## SiH3N(CH3)2* → N(CH3)2* + SiH3* on Si-terminated tetragonal MoSi2(112)
rev-vdW-DF2 results
N-Si bond length in the transition state (breaking bond): 2.39 Å
absolute value of the transition-state imaginary frequency, frozen slab: 202 cm-1
transition-state net Bader charge of the adsorbate: -0.52 e
change in forward activation energy on including zero-point energy: -0.06 eV

## reaction cyclo[C(CH3)N(CH3)SiN(CH3)]* → SiN(C(CH3)(NCH3))(CH3)* on Ir(111)
rev-vdW-DF2 results
N-Si bond length in the transition state (breaking bond): 2.48 Å
absolute value of the transition-state imaginary frequency, frozen slab: 191 cm-1
transition-state net Bader charge of the adsorbate: 0.39 e
change in forward activation energy on including zero-point energy: -0.04 eV

## SiFN(CH3)2* dissociation to N(CH3)2* + SiF* on NiSi2(111)-Si
rev-vdW-DF2 results
N-Si bond length in the transition state (breaking bond): 2.76 Å
absolute value of the transition-state imaginary frequency, frozen slab: 101 cm-1
transition-state net Bader charge of the adsorbate: -0.62 e
change in forward activation energy on including zero-point energy: -0.06 eV

## splitting of adsorbed SiCl2N(C(CH3)(NCH3))(CH3) into surface-bound SiCl2 and N,N'-dimethylacetamidinate fragments on the CoSi(100) face terminated by both cobalt and silicon, Me-amd: N,N'-dimethylacetamidinate
rev-vdW-DF2 results
N-Si bond length in the transition state (breaking bond): 2.41 Å
absolute value of the transition-state imaginary frequency, frozen slab: 113 cm-1
transition-state net Bader charge of the adsorbate: -0.44 e
change in forward activation energy on including zero-point energy: -0.02 eV